{"formula": "Li2FeAgAs2", "sg": "P-4m2", "xc": "HSE06", "calculated min. direct gap [eV]": 0.96}
{"formula": "tetragonal CuB₅S₄", "sg": "I4̄", "xc": "r2SCAN, on the structure from r2SCAN, of the electrons alone, at long wavelengths", "refractive index from the r2SCAN meta-GGA": 2.963, "optical birefringence from the r2SCAN functional": 0.036}